Simulation summary

PET-OMat-S (machine-learned potential) predicts that Ga2ZnMgBa (#22) has a V/N of 24.3 Å^3/atom.